DFT results

Compound	Space group	Case	Theory	Remark	Result
MgY2GeSb	Pmc21	-	PBEsol	-	electronic DOS in a window of about ±0.4 eV centered on the Fermi energy 0.423 states/eV per atom; mixing energy relative to MgY2Ge2 and MgY2Sb2 in the P4/mbm structure 55.47 meV per atom
PdZnAl4	R-3m	neutral palladium antisite on the zinc site (Pd_Zn), 24-site supercell	WC	-	electronic DOS in a window of about ±0.4 eV centered on the Fermi energy 0.317 states/eV per atom
NbMoSSe3	P3m1	neutral Se vacancy (site 1 of 3), 24-atom cell	GFN1-xTB (tight binding)	-	electronic DOS in a window of about ±0.4 eV centered on the Fermi energy 0.475 states/eV per atom
ScMg2	I41/amd	indium-on-magnesium substitution (In_Mg) (next to 7 Mg and 7 Sc), x_In = 12.5%	r2SCAN	-	electronic DOS in a window of about ±0.4 eV centered on the Fermi energy 0.848 states/eV per atom
TiNb3Al2C2	P3m1	-	PBEsol	-	electronic DOS in a window of about ±0.4 eV centered on the Fermi energy 0.360 states/eV per atom
Ni2Si	Pnma	-	WC	-	electronic DOS in a window of about ±0.4 eV centered on the Fermi energy 0.425 states/eV per atom
GeSSe	P-3m1	-	r2SCAN	-	electronic DOS in a window of about ±0.4 eV centered on the Fermi energy 0.149 states/eV per atom
Heusler TiAlRu2	Fm-3m	-	r2SCAN	doubtful: the average over energy may be far from the value at the Fermi level itself, and can even change the other way	electronic DOS in a window of about ±0.4 eV centered on the Fermi energy 0.699 states/eV per atom